## MgIr2Sn2, film with its surfaces parallel to the (10-10) planes, about 12 Å thick, orientation given in the ordered crystal's axes, with ruthenium in place of the outermost iridium
GGA-PBEsol results
DOS near E_F (about ±0.2 eV): 0.573 states/eV per atom

## Mn2AuN (space group R-3m)
PBEsol+SOC results
DOS near E_F (about ±0.2 eV): 0.539 states/eV per atom
highest spin moment of any atom: 2.240 μB
magnitude of the largest atomic orbital magnetic moment: 0.040 μB

## CaMgLaAg (space group P4mm), (110) surface, 5.3 Å film
GGA-PBEsol results
DOS near E_F (about ±0.2 eV): 0.986 states/eV per atom

## Ni2AuZn(100) surface (space group Pmmn), 10.6 Å thick layer
LDA results
DOS near E_F (about ±0.2 eV): 1.044 states/eV per atom

## Ca3Mg2Ag (space group P4/mmm)
HSE results
DOS near E_F (about ±0.2 eV): 0.652 states/eV per atom

## Zr4Cu3 (space group I4/mmm)
LDA results
DOS near E_F (about ±0.2 eV): 0.642 states/eV per atom

## Ga-III (space group I4/mmm), (110) surface, 18.0 Å film
HSE results
DOS near E_F (about ±0.2 eV): 0.335 states/eV per atom

## V2WCr3 (space group Cmmm), (100) surface, 8.3 Å film
HSE results
DOS near E_F (about ±0.2 eV): 0.666 states/eV per atom

## Nb8Ir (space group I4/mmm)
r2SCAN+SOC results
DOS near E_F (about ±0.2 eV): 0.813 states/eV per atom

## TaNbC(11-20) surface (space group P3m1), 4.7 Å thick layer
optB86b-vdW results
DOS near E_F (about ±0.2 eV): 0.893 states/eV per atom

## NbV2C(010) surface (space group Cmcm), 8.8 Å thick layer
vdW-DF3-opt1 results
DOS near E_F (about ±0.2 eV): 0.895 states/eV per atom

## Mg2ScSn3 (space group Cmmm), (010) surface, 7.1 Å film
BEEF-vdW results
DOS near E_F (about ±0.2 eV): 0.504 states/eV per atom

## CaIn2SnBi2(110) surface (space group Pmc21), 8.6 Å thick layer
LDA results
remark: doubtful
DOS near E_F (about ±0.2 eV): 0.196 states/eV per atom

## Mg5Y (space group R32)
HSE results
DOS near E_F (about ±0.2 eV): 0.504 states/eV per atom

## GaSnBi, film with its surfaces parallel to the (110) planes, t ≈ 12 Å, outermost Ga atoms replaced with In
GGA-PBEsol results
DOS near E_F (about ±0.2 eV): 0.486 states/eV per atom

## Pt5Al(110) surface (space group P4/mmm), 5.9 Å thick layer
HSE results
DOS near E_F (about ±0.2 eV): 0.562 states/eV per atom